AgCo [P3m1] (at the lattice parameters of CoCu) was studied in r²SCAN, where its theoretical VBM–CBM gap equals 0.00 eV.

Within HSE06, C4HfPZr7 [R3m] is found to have a theoretical VBM–CBM gap of 0.00 eV.

Ba3SnTe4 [Pmm2] was studied in PBEsol, where its theoretical VBM–CBM gap equals 1.09 eV.

Within MN12-SX, CoIrTaZn [F-43m] is found to have a theoretical VBM–CBM gap of 0.00 eV.